Compound  Symmetry  Case  experimental value  Theory  Remark  Result
ZrO₂ (zirconium oxide)  P4₂/nmc  Zr-vacancy-assisted migration of Zr-site Al, tetragonal, net charge -5  -  r2SCAN meta-GGA  The guest and the vacancy have formal charges of one sign, so they may repel, and be kept together only by the definition; With this defect the whole of the smaller supercell can distort from the tetragonal structure, and fall in r2SCAN by 0.8 eV; The lowest form's or the saddle's largest moves, in the smaller cell and then in HSE06, add up to over 0.8 Å, so HSE06's value is less sure  migration energy along [0 0 1] 2.29 eV; max. E_TS over solute jumps 2.13 eV; 3D migration energy E_m (upper bound) 2.50 eV
O₆Sn₂Ti(101) surface  P4₂/mnm  outermost layer half a layer of Ti, subsurface O  -  r2SCAN meta-GGA  -  displacement of surface titanium atoms away from the middle of the slab -0.41 angstrom
Gd₅La₃O₁₂(111) surface  I2₁2₁2₁  outermost layer 2 O, subsurface O, from the bulk band edges  -  r2SCAN meta-GGA  -  VBM depth below vacuum 5.52 eV
CaIn(001) surface  I4/mmm  outermost layer 4 In, subsurface Ca and, on the other side, outermost layer Ca, subsurface 2 Ca  -  r2SCAN meta-GGA  -  mean surface energy γ 0.96 J/m²; tensile surface stress averaged over both faces and all in-plane directions -0.1 N/m
RbBS3  P21/c  Cl on S's site, site 4e at 0.06 0.7 0.87  -  r2SCAN with HSE06 band edges  further charges may be stable  (-/+) defect level above the top of the valence band 1.50 eV; (-/+) defect level below the bottom of the conduction band 1.97 eV
Ba₄HfO₁₂Ru₃(0001) surface  R3̄m  outermost layer Ru, subsurface Ba and, on the other side, outermost layer 3 O, subsurface Ba and Ru  -  r2SCAN meta-GGA  -  mean surface energy γ 1.47 J/m²; tensile surface stress averaged over both faces and all in-plane directions -1.6 N/m
TiCrAlC  P6₃/mmc  substitutionally disordered alloy  -  r2SCAN meta-GGA  -  mean separation between nearest-neighbor titanium and carbon atoms 2.08 angstrom; mean separation between nearest-neighbor chromium and carbon atoms 2.01 angstrom
C₁₆H₁₂N₂O₈  P1̄  missing H atom (VH), site 2i at 0.24 0.62 0.99, in equilibrium with the phases into which the crystal would decompose  -  r2SCAN+rVV10 with HSE06 band edges  -  defect formation energy of the +1 charge state for E_F at the valence band edge -0.64 eV; defect formation energy of the 0 charge state for E_F at the valence band edge 1.46 eV
Gd2W4O15  P21/c  (011) surface, ending in O over 2 O, from the bulk band edges  -  HSE06 hybrid DFT  -  VBM depth below vacuum 8.94 eV
AgGaSr(0001) surface  P6̄m2  outermost layer Sr, subsurface AgGa and, on the other side, outermost layer AgGa, subsurface Sr  -  r2SCAN meta-GGA  -  mean surface energy γ 0.78 J/m²; tensile surface stress averaged over both faces and all in-plane directions 0.3 N/m
CuLaMgSe₃(101) surface  P2₁/m  outermost layer Se, subsurface Mg  -  r2SCAN meta-GGA  -  calculated E_g(surface) 0.67 eV
Cu₂MgS₄Si  I4̄2m  Si antisite on the Mg site (SiMg)  -  r2SCAN with HSE06 band edges  -  E_ZPL (electron capture, initial charge +1) 1.81 eV; reorganisation energy λ for electron capture by a centre of charge +1 0.60 eV; average phonon energy for electron capture in charge state +1 35 meV; lower-bound Huang-Rhys factor for capture of an electron by the defect with charge +1 17.2; classical ΔE_b for nonradiative electron capture at charge +1 0.61 eV; peak photon energy emitted if electron capture by the +1 charge state is radiative 1.21 eV
AsGe₂P₃Zn₂  C2  missing As atom (VAs)  -  r2SCAN with HSE06 band edges  further charges may be stable  number of unpaired electrons in the 0 charge state 1; number of unpaired electrons in the -1 charge state 0.00
alpha-aluminium oxide  R3̄c  H-vacancy pair (Hᵢ–v_Al)  -  PBE0  the host may rearrange around v_Al–H_i(-4); v_Al–H_i(-4) may not be converged; v_Al can rearrange into a lower defect  binding energy of the complex (energy cost of separating the pair) for v_Al³⁻ + Hᵢ⁻ -> (v_Al–Hᵢ)⁴⁻ -0.74 eV
B₂Ba₂MgO₆  R3̄m  H interstitial defect (Hᵢ)  -  r2SCAN with HSE06 band edges  -  (-/+) defect level above the top of the valence band 3.37 eV; (-/+) defect level below the bottom of the conduction band 3.24 eV
Ti3AuH3  Pm-3n  (100) surface, ending in Ti2AuH2 over TiH  -  r2SCAN meta-GGA  -  electron work function 4.03 eV
GaN₅Sr₆  P6₃/mcm  interchange of one Ga atom and one Sr atom, charge: 0  -  r2SCAN meta-GGA  ends as another defect, in which an exchanged atom lies far from the site that it was given  formation energy of a close antisite pair 3.05 eV
SrSnO3  Imma  Sn on Sr's site  -  r2SCAN with HSE06 band edges  further charges may be stable; The perfect crystal gains by a distortion that a defect or a carrier set off in another calculation, so it is probably unstable at 0 K, and these numbers are for the undistorted form  (0/2+) defect level above the top of the valence band 2.40 eV; (0/2+) defect level below the bottom of the conduction band 1.07 eV
HfZrO₄ (hafnium zirconate)  Pc  Sc-Mg pair (ScHf–MgHf), an ordered alloy  -  HSE06 hybrid DFT  the host may rearrange around Mg_Hf–Sc_Hf(0); the host may rearrange around Mg_Hf(0)  binding energy of the complex (energy cost of separating the pair) for neutral pair from neutral constituents 1.17 eV
Ca₆O₈Sn  Fm3̄m  Ca antisite on the Sn site (CaSn)  -  r2SCAN with HSE06 band edges  further charges may be stable  number of unpaired electrons in the -1 charge state 1; number of unpaired electrons in the -2 charge state 0.00
SrBe3O4  P-62c  Li on Be's site, site 4f at 1/3 2/3 0.57  -  r2SCAN with HSE06 band edges  further charges may be stable  photoluminescence linewidth at 300 K for recombination of a conduction-band electron with the defect in charge state 0 0.81 eV
paraelectric hexagonal YMnO3  P63/mmc  -  YMnO3 (hexagonal, P63cm): saturation moment per atom 0.04 μB (in a saturating field, average per Mn over oxygen-deficient strained film on Al2O3 with coexisting ferromagnetic and antiferromagnetic regions, SQUID magnetometry)  r2SCAN+U  -  magnetic moment per atom 0.00 μB/atom
CsH₂PtRb  R3m  missing Pt atom (VPt)  -  HSE06 hybrid DFT  -  (+/2+) defect level above the top of the valence band 1.30 eV; (+/2+) defect level below the bottom of the conduction band 1.93 eV; (0/+) defect level above the top of the valence band 1.39 eV; (0/+) defect level below the bottom of the conduction band 1.84 eV
NbCrAlC  P6₃/mmc  substitutionally disordered alloy  -  r2SCAN meta-GGA  -  formation energy per atom -0.30 eV atom⁻¹